{"compound": "CH₂NC adsorbed on Al/Cu-terminated η2-CuAl(001) (axes b < c < a)", "method": "rev-vdW-DF2", "d(C_ads–Cu_surf), shortest [Å]": 1.93, "d(C_ads–Al_surf), shortest [Å]": 1.98, "d(N_ads–Al_surf), shortest [Å]": 1.96, "r_max(C–N), adsorbate-internal bonds [Å]": 1.44, "internal C-H bond length of the adsorbate [Å]": 1.10}